Simulation summary

[DFT (PBEsol)] amorphous InGaZnO₄ with a surface OH density of 6.9 nm⁻², band of the bend of OH bonded to two Zn (mixed with the Mo-O stretch of O bonded to Ga and Mo; the 2nd highest in wavenumber of 3 such; one mode per cell) at the reacting site before the step O-MoO2Cl* + H2O → O-MoO2(OH)* + HCl (earlier: MoO2Cl2 binds at O-H and loses Cl as HCl), cell area 1.2 nm² (remark: not checked against measurements; one small patch, and a learned potential made the glass; rough, from few k-points): in-plane IR intensity per cell (x + y) = 410 km/mol
[rev-vdW-DF2] α-cristobalite SiO₂(101) with a single-silanol density of 4.9 nm⁻², band of the Si-O stretch of O bonded to Ru and Si (one mode per cell) at the reacting site before the step O-Ru(EtCp)* + N2H4 → O-Ru(NHNH2)* + EtCpH (earlier: Ru(EtCp)(dmpd) binds at O-H and loses dmpd as Hdmpd; dmpd = 2,4-dimethylpentadienyl), cell area 1.6 nm² (remark: not checked against measurements): infrared intensity per cell for polarization perpendicular to the surface = 230 km/mol
[rev-vdW-DF2] Si(100)-(2×1) with the dangling bond of each dimer atom saturated by H, band of the antisymmetric B-H stretch of BH2 bonded to B (one mode per cell) at the reacting site after the step Si-H* + B2H6 → Si-B2H5* + H2, cell area 1.2 nm² (remark: not checked against measurements; the product may have lower forms): infrared intensity per cell for polarization perpendicular to the surface = 44 km/mol
[DFT (PBEsol)] β-Si3N4(0001) with 6.0 NH2 and 6.0 NH per nm², band of the symmetric N-H stretch of weakly hydrogen-bonded NH2 bonded to Hf and Si (one mode per cell) at the reacting site before the step N-HfCl2(NH2)* + NH3 → N-HfCl(NH2)2* + HCl (earlier: HfCl4 binds at N-H and loses Cl as HCl, then NH3 replaces the grafted group's Cl with NH2, releasing HCl), 1.5 nm² cell (remark: not checked against measurements): infrared intensity per cell for polarization perpendicular to the surface = 0.6 km/mol